The (011) surface of Fe₂GeO₅ in P1̄, triclinic was studied in DFT (r2SCAN), where its surface formation energy equals 1.00 J m-2.

The (221) surface of triiron silicide in Pm3̄n, cubic was studied in DFT (r2SCAN), where its surface formation energy equals 2.27 J m-2.

Within DFT (r2SCAN), the (001) surface of thorium sesquiselenide in Pnma, orthorhombic is found to have a surface formation energy of 0.60 J m-2.

Within DFT (PBEsol), the (01-12) surface of Zr2Nb3Fe7 in P-3m1 is found to have a surface formation energy of 2.77 J m-2.

The (111) surface of Mn₂FeRu in I4/mmm, tetragonal was studied in DFT (r2SCAN), where its surface formation energy equals 2.26 J m-2.

The (121) surface of LaWO₃ in Pnma, orthorhombic was studied in DFT (r2SCAN), where its surface formation energy equals 1.21 J m-2.

The (011̄3) surface of Nb₂W₆Mn in P3̄m1, trigonal was studied in DFT (r2SCAN), where its surface formation energy equals 3.42 J m-2.

Within DFT (r2SCAN), the (103) surface of BaAg₂Se₂ in I4₁/amd, tetragonal is found to have a surface formation energy of 0.39 J m-2.

Within DFT (r2SCAN), the (01-11) surface of CaBe2As2 in P-3m1 is found to have a surface formation energy of 0.47 J m-2.

Within DFT (r2SCAN), the (101) surface of α-tungsten disilicide is found to have a surface formation energy of 2.27 J m-2.

Within r2SCAN+rVV10, the (110) surface of CdIn₂GeAs₄ in P4̄2m, tetragonal is found to have a surface formation energy of 0.65 J m-2.

Within r2SCAN+rVV10, the (103) surface of HgIn2SnAs4 in I-42m is found to have a surface formation energy of 0.66 J m-2.